formula; space group; system; theory; calculated VBM–CBM gap [eV]; experiment
InGaSb₂(010) surface; Cm; 11.4-Å-thick slab; DFT (LDA); 0.00; bulk Ga0.5In0.5Sb (alloy, F-43m): band gap 0.34 eV